Calculated properties

Task: estimate the r²SCAN+rVV10 result for the reaction BH3(g) → BH2* + H* (dissociative adsorption) at the two atoms of one dimer (bare Si and bare Si) on adsorbate-free Si(001)-(2×1) strained biaxially by −3.0% in the surface plane (2.22 nm² cell).
Answer: B-Si distance at the transition state (a bond that the reaction forms) 1.97 Å, H-Si distance at the transition state (a bond that the reaction forms) 1.52 Å, B-H distance at the transition state (a bond that the reaction breaks) 1.91 Å and lower bound on the transition state's imaginary frequency 300 cm-1

Q: What does r²SCAN+rVV10 give for the reaction BH3(g) → BH2* + H* (dissociative adsorption) at the two atoms of one dimer (bare Si and bare Si) on clean 2×1 surface of pseudomorphic Si0.5Ge0.5(001) with the Si in-plane lattice parameter (in-plane strain −2.0%) (2.36 nm² cell) (remark: one random arrangement of the alloy)?
A: The B-Si distance at the transition state (a bond that the reaction forms) is 1.97 Å, the H-Si distance at the transition state (a bond that the reaction forms) is 1.52 Å, the B-H distance at the transition state (a bond that the reaction breaks) is 1.93 Å and the lower bound on the transition state's imaginary frequency is 283 cm-1.

Q: What does r²SCAN+rVV10 give for the reaction BH3(g) → BH2* + H* (dissociative adsorption) at the two atoms of one dimer (bare Si and bare Si) on clean Si(001)-(2×1) with a single subsurface Ga dopant atom just under the site (2.36 nm² cell)?
A: The B-Si distance at the transition state (a bond that the reaction forms) is 1.97 Å, the H-Si distance at the transition state (a bond that the reaction forms) is 1.52 Å, the B-H distance at the transition state (a bond that the reaction breaks) is 2.00 Å and the lower bound on the transition state's imaginary frequency is 238 cm-1.